Calculated properties

Compound; Symmetry; Case; Theory; Remark; Result
clean molybdenum (110) surface; -; "reaction MoCl5 → MoCl4* + Cl* at a full inhibitor layer of benzaldehyde (bound by benzaldehyde → C7H5O* + ½ H2; 2.0 per nm²), supercell area of 1.54 nm²"; r²SCAN+rVV10; "not checked against measurements; other bonds change too; the inhibitors move aside, over an unknown barrier"; reaction energy with the products still adsorbed, referenced to the separated reactants -5.48 eV
amorphous SiO2 with 4.1 OH per nm²; -; "reaction Hhfac → hfac* + H* (by O-H scission, opening one of the surface's Si-O bonds; Hhfac = hexafluoroacetylacetone (enol)), 1.45 nm² cell"; optB88-vdW//r²SCAN+rVV10; "r2SCAN+rVV10 missed its lab check on barriers; one patch of a glass that a learned potential made; the slab has a lower form"; "reaction barrier from the adsorbed state 1.11 eV; TS energy relative to separated reactants 0.04 eV"
Ga(NMe2)3 adsorbed on bare amorphous InGaZnO4; -; non-dissociative adsorption, θ = 0.86 nm⁻²; r²SCAN+rVV10; "the gap nearly closes, so it's sensitive to the cell and method; one small patch, and a learned potential made the glass; a bond of the surface opens"; "E_def(surface) 3.61 eV; adsorbate contribution to the deformation energy 2.37 eV; adsorbate-surface interaction energy E_int at the adsorbed geometry -10.17 eV; nonlocal vdW term of the adsorption energy -0.70 eV"
nickel monoaluminide; Pm-3m; freestanding (110) thin film (t = 1.21 nm), 6 atomic layers thick, top surface covered by an ordered fluorine overlayer at 8.6 atoms nm⁻², T = 300 K, current ∥ [001]; PBEsol on rescaled r²SCAN geometries; not checked against measurements; "ballistic-limit G/W (chemical potential shift Δμ = -0.2 eV) 12.0 G₀/nm; ballistic-limit G/W (chemical potential shift Δμ = -0.1 eV) 13.2 G₀/nm; ballistic-limit G/W (chemical potential shift Δμ = +0.1 eV) 14.5 G₀/nm; ballistic-limit G/W (chemical potential shift Δμ = +0.2 eV) 14.3 G₀/nm"
monoclinic hafnium(IV) oxide; P2_1/c; Si atom occupying a Hf lattice site adjacent to the O self-interstitial (Si_Hf–O_i), lowest-energy configuration for each charge state; r2SCAN meta-GGA; not checked against measurements; "defect relaxation volume for q = 0 6.7 Å3; biaxial strain coefficient of the formation energy, (001) plane, tensile strain positive, charge state q = 0 24 meV/%; formation energy change per unit tensile strain under [100] uniaxial stress, defect charge 0 16 meV/%"
elementary step CH* -> C* + H* on the Ru(0001) surface; -; -; harmonic transition-state theory on rev-vdW-DF2; this method missed its lab check on barriers; "log10(k_1/s⁻¹), forward step, T = 200 °C 5.2; log10(k_1/s⁻¹), forward step, T = 300 °C 6.6; log10(k_1/s⁻¹), forward step, T = 400 °C 7.6; log10 of the backward rate constant in site⁻¹ s⁻¹ at 300 °C and unit coverages 6.4"
β-Si3N4(0001) with 6.0 OH and 6.0 NH per nm²; -; MoOF4 adsorbed, 1.50 nm² cell; transition-state theory on ωB97M-V//r²SCAN+rVV10; "not checked against measurements; includes a surface proton's move; the slab has a lower form"; "activation energy for molecular desorption from the Arrhenius equation at 250 °C 1.07 eV; log10 of the rate coefficient for molecular desorption in s⁻¹ at 150 °C 4.4; log10 of the rate coefficient for molecular desorption in s⁻¹ at 250 °C 6.8; log10 of the rate coefficient for molecular desorption in s⁻¹ at 350 °C 8.5; log10 of the rate coefficient for molecular desorption in s⁻¹ at 450 °C 9.6"
H loss from adsorbed SiH3Cl to give SiH2Cl* and H* on the Ni/Si termination of NiSi(111) in the presence of preadsorbed Si (2.6 atoms nm⁻²); -; A = 1.16 nm²; RPBE//rev-vdW-DF2; not checked against measurements; Δ_rE for separately adsorbed species -0.70 eV
reaction Ta(CH3)* → Ta* + CH3* on Al-terminated Al3Ta(110); -; -; r²SCAN+rVV10//rev-vdW-DF2; the same calculation in rev-vdW-DF2 missed its lab check; reaction barrier measured from the adsorbed reactant 1.03 eV
ZnCl* → Zn* + Cl* on Co(0001); -; -; harmonic transition-state theory on RPBE//rev-vdW-DF2; no saddle was found on the path; "log10(k_1/s⁻¹), forward step, T = 200 °C 7.4; log10(k_1/s⁻¹), forward step, T = 300 °C 8.4; log10(k_1/s⁻¹), forward step, T = 400 °C 9.2; log10 of the backward rate constant in site⁻¹ s⁻¹ at 300 °C and unit coverages 10.6"
sapphire (aluminum(III) oxide); -; interstitial Ru atom (Ru_i), spin magnetic moments of 0 and 1 μB in charge states +2 and +1, respectively; HSE06 hybrid DFT; such energies were too low in their lab check; "E_em for electron capture at q = +2 (vertical, if radiative) 0.98 eV; E_opt (vertical), electron photoionization to the conduction band from charge +1 4.46 eV; vertical transition energy for radiative hole capture, initial charge state +1 3.65 eV; vertical hole photoionization energy of the defect in charge state +2 7.13 eV"
diamond cubic Si; Fd-3m; Sn on Si's site next to a vacancy of Si, in its lowest form at each charge; HSE06 hybrid DFT; -; "lowest of the three principal elastic dipole components, charge +1, Fermi level pinned to the VBM (positive = lattice dilation) -16.0 eV; intermediate principal double-force moment of the defect (elastic dipole, positive = expansive), charge +1, Fermi level at the top of the valence band -3.9 eV; largest principal value of the elastic dipole tensor in charge state +1 with the Fermi level at the VBM (positive for lattice expansion) 1.3 eV"